Calculated properties

Ir5Sc2SiB2 [P4/mbm], r2SCAN structure
functional: HSE06 + Boltzmann transport with a constant mean free path
remark: the same calculation in r2SCAN missed its lab check; so anisotropic that a polycrystal's value can lie far from the mean
apparent carrier concentration from the magnitude of the mean Hall coefficient at 295 K: 0.951 ×10²² cm⁻³
Hall-effect mobility at 295 K per nm of carrier mean free path: 2.80 cm2/V·s

SrNi5P3 (strontium nickel phosphide) [Cmcm], r2SCAN structure, axes a < c < b
functional: r²SCAN + SOC + Boltzmann transport with a constant mean free path
remark: the same calculation in r2SCAN missed its lab check
apparent carrier concentration from the magnitude of the mean Hall coefficient at 295 K: 12.2 ×10²² cm⁻³
Hall-effect mobility at 295 K per nm of carrier mean free path: 0.239 cm2/V·s

beta-ZrSi [Cmcm], r2SCAN structure, axes c < a < b
functional: PBEsol + Boltzmann transport with a constant mean free path
remark: the same calculation in r2SCAN missed its lab check
apparent carrier concentration from the magnitude of the mean Hall coefficient at 295 K: 0.601 ×10²² cm⁻³
Hall-effect mobility at 295 K per nm of carrier mean free path: 4.52 cm2/V·s

Ti2C [Fd-3m], r2SCAN structure
functional: PBEsol + Boltzmann transport with a constant mean free path
remark: the same calculation in r2SCAN missed its lab check
apparent carrier concentration from the magnitude of the mean Hall coefficient at 295 K: 1.73 ×10²² cm⁻³
Hall-effect mobility at 295 K per nm of carrier mean free path: 1.60 cm2/V·s

YRhSi (yttrium rhodium silicide) [Pnma], r2SCAN structure, axes b < a < c
functional: r²SCAN + SOC + Boltzmann transport with a constant mean free path
remark: the same calculation in r2SCAN missed its lab check
apparent carrier concentration from the magnitude of the mean Hall coefficient at 295 K: 16.3 ×10²² cm⁻³
Hall-effect mobility at 295 K per nm of carrier mean free path: 0.170 cm2/V·s

intermetallic Pt3Tl2 [P6_3/mmc], r2SCAN structure
functional: LAK + Boltzmann transport with a constant mean free path
remark: the same calculation in r2SCAN missed its lab check; the mean Hall coefficient's sign depends on the scattering that is assumed
apparent carrier concentration from the magnitude of the mean Hall coefficient at 295 K: 0.732 ×10²² cm⁻³
Hall-effect mobility at 295 K per nm of carrier mean free path: 1.27 cm2/V·s

intermetallic LiHg3 [P6_3/mmc], r2SCAN structure
functional: r²SCAN + SOC + Boltzmann transport with a constant mean free path
remark: the same calculation in r2SCAN missed its lab check
apparent carrier concentration from the magnitude of the mean Hall coefficient at 295 K: 6.92 ×10²² cm⁻³
Hall-effect mobility at 295 K per nm of carrier mean free path: 0.663 cm2/V·s

bcc Hg, r2SCAN structure
functional: r²SCAN + SOC + Boltzmann transport with a constant mean free path
remark: the same calculation in r2SCAN missed its lab check; the lattice has imaginary phonons at 295 K in one or more functionals
apparent carrier concentration from the magnitude of the mean Hall coefficient at 295 K: 0.853 ×10²² cm⁻³
Hall-effect mobility at 295 K per nm of carrier mean free path: 3.25 cm2/V·s

BaRh2P2 (barium rhodium phosphide) [I4/mmm], r2SCAN structure
functional: r²SCAN + SOC + Boltzmann transport with a constant mean free path
remark: the same calculation in r2SCAN missed its lab check
apparent carrier concentration from the magnitude of the mean Hall coefficient at 295 K: 5.63 ×10²² cm⁻³
Hall-effect mobility at 295 K per nm of carrier mean free path: 0.803 cm2/V·s

LuPt2Si2 (lutetium platinum silicide) [I4/mmm], r2SCAN structure
functional: LAK + Boltzmann transport with a constant mean free path
remark: the same calculation in r2SCAN missed its lab check
apparent carrier concentration from the magnitude of the mean Hall coefficient at 295 K: 4.36 ×10²² cm⁻³
Hall-effect mobility at 295 K per nm of carrier mean free path: 1.27 cm2/V·s

BaSb2 [P21/m], r2SCAN structure, axes b < a < c
functional: HSE06 + Boltzmann transport with a constant mean free path
remark: the same calculation in r2SCAN missed its lab check; without dispersion, so weakly bound layers or chains may lie too far apart; its Fermi surface is small, so slight doping could change this greatly; this method found a gap on its coarse mesh, which may be false
apparent carrier concentration from the magnitude of the mean Hall coefficient at 295 K: 0.00603 ×10²² cm⁻³
Hall-effect mobility at 295 K per nm of carrier mean free path: 7.98 cm2/V·s

intermetallic YCuAl [P-62m], r2SCAN structure
functional: r²SCAN + Boltzmann transport with a constant mean free path
remark: this method missed its lab check
apparent carrier concentration from the magnitude of the mean Hall coefficient at 295 K: 5.38 ×10²² cm⁻³
Hall-effect mobility at 295 K per nm of carrier mean free path: 0.797 cm2/V·s

La3Al [Pm-3m], r2SCAN structure
functional: HSE06 + Boltzmann transport with a constant mean free path
remark: the same calculation in r2SCAN missed its lab check; the lattice has imaginary phonons at 295 K in one or more functionals
apparent carrier concentration from the magnitude of the mean Hall coefficient at 295 K: 20.9 ×10²² cm⁻³
Hall-effect mobility at 295 K per nm of carrier mean free path: 0.255 cm2/V·s

intermetallic CaHg3 [P6_3/mmc], r2SCAN structure
functional: PBEsol + Boltzmann transport with a constant mean free path
remark: the same calculation in r2SCAN missed its lab check
apparent carrier concentration from the magnitude of the mean Hall coefficient at 295 K: 3.88 ×10²² cm⁻³
Hall-effect mobility at 295 K per nm of carrier mean free path: 1.28 cm2/V·s

intermetallic Li2CuSn2 [I4_1/amd], r2SCAN structure
functional: r²SCAN + Boltzmann transport with a constant mean free path
remark: this method missed its lab check
apparent carrier concentration from the magnitude of the mean Hall coefficient at 295 K: 1.24 ×10²² cm⁻³
Hall-effect mobility at 295 K per nm of carrier mean free path: 2.97 cm2/V·s

CsCl-type RhLu, r2SCAN structure
functional: r²SCAN + SOC + Boltzmann transport with a constant mean free path
remark: the same calculation in r2SCAN missed its lab check; the mean Hall coefficient's sign depends on the scattering that is assumed
apparent carrier concentration from the magnitude of the mean Hall coefficient at 295 K: 18.8 ×10²² cm⁻³
Hall-effect mobility at 295 K per nm of carrier mean free path: 0.195 cm2/V·s

Ca2InN [Cmcm], r2SCAN structure, axes a < c < b
functional: r²SCAN + Boltzmann transport with a constant mean free path
remark: this method missed its lab check; so anisotropic that a polycrystal's value can lie far from the mean; numerically unsure, as it hardly conducts in one direction
apparent carrier concentration from the magnitude of the mean Hall coefficient at 295 K: 0.636 ×10²² cm⁻³

Nb3Ru5B2 (niobium ruthenium boride) [P4/mbm], r2SCAN structure
functional: r²SCAN + Boltzmann transport with a constant mean free path
remark: this method missed its lab check; so anisotropic that a polycrystal's value can lie far from the mean
apparent carrier concentration from the magnitude of the mean Hall coefficient at 295 K: 0.222 ×10²² cm⁻³

La3Ga [Pm-3m], r2SCAN structure
functional: HSE06 + Boltzmann transport with a constant mean free path
remark: the same calculation in r2SCAN missed its lab check; the lattice has imaginary phonons at 295 K in one or more functionals
apparent carrier concentration from the magnitude of the mean Hall coefficient at 295 K: 7.43 ×10²² cm⁻³
Hall-effect mobility at 295 K per nm of carrier mean free path: 0.751 cm2/V·s

A15 GaMo3 [Pm-3n], r2SCAN structure
functional: r²SCAN + SOC + Boltzmann transport with a constant mean free path
remark: the same calculation in r2SCAN missed its lab check
apparent carrier concentration from the magnitude of the mean Hall coefficient at 295 K: 2.82 ×10²² cm⁻³
Hall-effect mobility at 295 K per nm of carrier mean free path: 1.66 cm2/V·s

MnP-type IrSi, r2SCAN structure, axes b < a < c
functional: r²SCAN + Boltzmann transport with a constant mean free path
remark: this method missed its lab check; the lattice has imaginary phonons at 295 K in one or more functionals; so anisotropic that a polycrystal's value can lie far from the mean
apparent carrier concentration from the magnitude of the mean Hall coefficient at 295 K: 1.13 ×10²² cm⁻³
Hall-effect mobility at 295 K per nm of carrier mean free path: 3.25 cm2/V·s

CsCl-type CuY, r2SCAN structure
functional: r²SCAN + Boltzmann transport with a constant mean free path
remark: this method missed its lab check
apparent carrier concentration from the magnitude of the mean Hall coefficient at 295 K: 5.27 ×10²² cm⁻³
Hall-effect mobility at 295 K per nm of carrier mean free path: 1.05 cm2/V·s

ZrNi4P2 [P42/mnm], r2SCAN structure
functional: HSE06 + Boltzmann transport with a constant mean free path
remark: the same calculation in r2SCAN missed its lab check
apparent carrier concentration from the magnitude of the mean Hall coefficient at 295 K: 4.56 ×10²² cm⁻³
Hall-effect mobility at 295 K per nm of carrier mean free path: 1.17 cm2/V·s

Cu2Cd Laves phase [P63/mmc], r2SCAN structure
functional: HSE06 + Boltzmann transport with a constant mean free path
remark: the same calculation in r2SCAN missed its lab check
apparent carrier concentration from the magnitude of the mean Hall coefficient at 295 K: 18.1 ×10²² cm⁻³
Hall-effect mobility at 295 K per nm of carrier mean free path: 0.370 cm2/V·s